* SnCdO2 [P4mm, no. 99], lattice parameters set to SnZnO2 values: PBE+D3(BJ) directionally averaged hole effective mass (harmonic mean) 0.825 m0
* ordered Al0.5In1.5O3 [R-3, no. 148], ordered R3 structure with 12% unlike-atom pairs: PBE (remark: doubtful) directionally averaged hole effective mass (harmonic mean) 1.459 m0
* K3Cd2Cl7 [I4/mmm, no. 139], (100) plane strained biaxially by -0.75%: PBE (remark: doubtful) directionally averaged hole effective mass (harmonic mean) 1.855 m0
* rock salt silver monochloride [Fm-3m, no. 225], uniaxial [110] strain of +0.75%: LDA (remark: doubtful) directionally averaged hole effective mass (harmonic mean) 0.623 m0
* NaMg4LaAs4 [P2/m, no. 10]: PBEsol+D3(BJ) directionally averaged hole effective mass (harmonic mean) 0.270 m0
* ZnTeO4 [Pnma, no. 62]: PBE directionally averaged hole effective mass (harmonic mean) 2.119 m0
* InScO3 [P3m1, no. 156], (11-20) plane strained biaxially by +2.4%: GLLB-SC (remark: doubtful) directionally averaged hole effective mass (harmonic mean) 1.574 m0
* ordered Cs0.5Rb0.5PbI3 [P4/mmm, no. 123]: PBE directionally averaged hole effective mass (harmonic mean) 0.150 m0
* Cu2InGaO4 [P-3m1]: PBE (remark: doubtful) directionally averaged hole effective mass (harmonic mean) 3.048 m0
* ordered In0.75Ga0.125Al0.125N [Pm, no. 6], P = 12 GPa: PBE (remark: doubtful: the gap is so narrow that the bands may be inverted) directionally averaged hole effective mass (harmonic mean) 0.129 m0
* chromic fluoride [R-3c, no. 167]: WC directionally averaged hole effective mass (harmonic mean) 3.134 m0, maximum site-projected spin moment 2.779 μ_B; vs experimental value: ordered moment = 3 μB (rhombohedral VF3 type, for Cr, neutron diffraction)
* Al2NP [P-6m2, no. 187]: rVV10 directionally averaged hole effective mass (harmonic mean) 1.409 m0